Computed values

SevenNet-l3i5 (machine-learned potential) predicts that AlGaInScSe₆ in #146 has a C44 of 14.08 GPa, a Hill-averaged Poisson ratio of 0.368, a polycrystalline longitudinal elastic wave velocity vl of 4.039 km s⁻¹, a transverse sound velocity vt of the polycrystalline aggregate of 1.845 km s⁻¹ and a Debye temperature from elastic constants of 215.6 K. MACE-MPA-0 (machine-learned potential) gives MgS₂Sn in #123 (fixed MgSnSe₂ cell) a C44 of 20.96 GPa, a Hill-averaged Poisson ratio of 0.276, a polycrystalline longitudinal elastic wave velocity vl of 4.102 km s⁻¹, a transverse sound velocity vt of the polycrystalline aggregate of 2.280 km s⁻¹ and a Debye temperature from elastic constants of 259.6 K. PET-MAD-S 1.6 (machine-learned potential) gives CdPb₃S₄ in #166 a C44 of 32.02 GPa. SevenNet-0 (machine-learned potential) predicts that Cr2WTa3C6 in P3 has a C44 of 54.06 GPa, a Hill-averaged Poisson ratio of 0.428, a polycrystalline longitudinal elastic wave velocity vl of 5.036 km s⁻¹, a transverse sound velocity vt of the polycrystalline aggregate of 1.789 km s⁻¹ and a Debye temperature from elastic constants of 271.9 K. MACE-MPA-0 (machine-learned potential) gives HfZrSi2O8 in I-4m2 a C44 of 95.85 GPa. PET-OMat-S (machine-learned potential) predicts that GeSi in #187 has a C44 of 44.85 GPa, a Hill-averaged Poisson ratio of 0.213, a hardness (Vickers, empirical estimate) of 7.804 GPa, a polycrystalline longitudinal elastic wave velocity vl of 6.101 km s⁻¹, a transverse sound velocity vt of the polycrystalline aggregate of 3.684 km s⁻¹ and a Debye temperature from elastic constants of 433.0 K. PET-OMAD-S (machine-learned potential) gives Al₂PtZn in #164 a C44 of 31.16 GPa and a Hill-averaged Poisson ratio of 0.393. SevenNet-l3i5 (machine-learned potential) gives BiMn₂O₆Sc in #146 a C44 of 45.30 GPa. GFN1-xTB (tight binding) gives Si₅Sn in #156 a C44 of 30.51 GPa. PET-OMat-S (machine-learned potential) predicts that BeCd3O4 in I-42m has a C44 of 47.18 GPa, a Hill-averaged Poisson ratio of 0.371, a polycrystalline longitudinal elastic wave velocity vl of 5.007 km s⁻¹, a transverse sound velocity vt of the polycrystalline aggregate of 2.270 km s⁻¹ and a Debye temperature from elastic constants of 318.3 K. MACE-MPA-0 (machine-learned potential) gives C₄Hf₄OZr in #160 a C44 of 148.2 GPa, a Hill-averaged Poisson ratio of 0.242, a polycrystalline longitudinal elastic wave velocity vl of 6.373 km s⁻¹, a transverse sound velocity vt of the polycrystalline aggregate of 3.716 km s⁻¹ and a Debye temperature from elastic constants of 528.4 K. MACE-MPA-0 (machine-learned potential) gives AlC₆Ta₈Ti in #187 a C44 of 91.02 GPa.